First-principles data

a-InGaZnO4 at a low density of 4.75 g/cm³, Zn atom (bonded to 4 O; 2.41 Å from the defect) at interstitial H (charge -1; as a hydroxyl; nearest metals Ga at 2.3 Å, Zn at 2.4 Å, In at 2.6 Å, Zn at 2.9 Å and In at 3.0 Å); r2SCAN meta-GGA (remark: not checked against measurements; a learned potential made the glass; metals trap two of the electrons, and in HSE06 such forms are almost never as stable as charge +1; without the cell's charged background, about 0.2 eV higher per unit of positive charge; with the core hole its sign may differ); initial-state contribution to the Zn 1s binding energy shift from the average over Zn atoms in the defect-free film -0.13 eV; Zn 1s BE shift (initial state only, same atom, defective minus pristine) 0.05 eV